First-principles data

crystal, symmetry, functional, calculated band gap Eg [eV]
Ba₂AgSb, "Fm3̄m, No. 225", r2SCAN, 0.46
Gd₄O₂N₂Se, "R3̄m, No. 166", r2SCAN, 2.15
Lu₂Hf₄O₁₁, "Cm, No. 8", DD-r2SCANH with spin-orbit coupling, 6.76
In₂SnTe₄, "I4̄, No. 82", r2SCAN+rVV10, 0.45
CsSrBr3, Cmcm, HSE06, 5.78
CaIr, Pm-3m, r2SCAN, 0.00
Na₄TlF₅, "R3̄m, No. 166", HSE06, 2.61
LaW2Os2B4, P-4, PBE, 0.00
ZrRh3, P63/mmc, r2SCAN, 0.00
Ca3PbHgO6, R-3c, HSE06, 2.54
IrBi4TeI, C2/m, HSE06, 0.17
Ra2BaWO6, I4/m, HSE06, 4.05